The reaction O-H* + AlMe2(OiPr) → O-AlMe2* + iPrOH (AlMe2(OiPr) = isopropoxodimethylaluminium) at a full inhibitor layer of bis(dimethylamino)dimethylsilane (bound by SiMe2(NMe2)2 + H* → SiC4H12N* + C2H7N; 2.1 per nm²) on amorphous SiO2 with 4.1 OH per 100 Å² of surface (1.45 nm² periodic slab, gas held at 10 Pa) was studied in transition-state theory on rev-vdW-DF2//r2SCAN+rVV10 (remark: not checked against measurements; from a constrained structure, not a true saddle; one patch of a glass that a learned potential made; the slab has a lower form; the top may be a constrained point on the way into the layer; with estimated vibrations), where its log10 of the net turnover frequency in s⁻¹ at 350 °C, neglecting competing reactions equals 0.1. Within HSE06-D3(BJ)//r2SCAN+rVV10, the reaction HfCl4 → HfCl3* + Cl* at a full inhibitor layer of benzotriazole (bound by benzotriazole + OH* → C6H4N3* + H2O; 4.2 per nm²), less one molecule per cell, on amorphous HfO2 with 6.7 OH per nm² (1.19 nm² cell) (remark: not checked against measurements; from a constrained structure, not a true saddle; one patch of a glass that a learned potential made; the top may be a constrained point on the way into the layer) is found to have an apparent activation energy relative to the separated reactants of -0.41 eV and a TS energy on the inhibited surface relative to that on the uninhibited surface, each at its best site of 1.95 eV. Within r2SCAN+rVV10, the reaction [C8H19O3P]* + Ru(tmm)(CO)3 → [C8H19O3P]Ru(tmm)(CO)2* + CO (Ru(tmm)(CO)3 = tricarbonyl(trimethylenemethane)ruthenium) at a full inhibitor layer of octylphosphonic acid (bound by OctPO3H2 → PC8H18O3* + ½ H2; 5.7 per nm²) on bare Ru(0001) (1.57 nm² cell) (remark: not checked against measurements; a structure isn't fully relaxed; an inhibitor lifts off the surface, over an unknown barrier; from a constrained structure, not a true saddle) is found to have an apparent activation energy relative to the separated reactants of 3.78 eV and a ΔE‡ (from the adsorbed state) of 4.12 eV. The reaction MoO2(acac)2 → C10H13MoO6* + H* (by C-H scission, on the surface's metal atoms; MoO2(acac)2 = bis(acetylacetonato)dioxomolybdenum) at a full inhibitor layer of aniline (bound by aniline → C6H6N* + ½ H2; 4.5 per nm²), less one molecule per cell, on TiN(100) (clean surface) (1.78 nm² periodic slab, gas held at 10 Pa) was studied in transition-state theory on r2SCAN+rVV10 (remark: not checked against measurements; from a constrained structure, not a true saddle; its electronic state is in doubt; other bonds change too; with estimated vibrations), where its log10 of the first-order pre-exponential factor for reaction of the adsorbed species in s⁻¹ at 250 °C equals 9.0 and its log10 of the rate constant from the adsorbed state in s⁻¹ at 250 °C equals 0.9.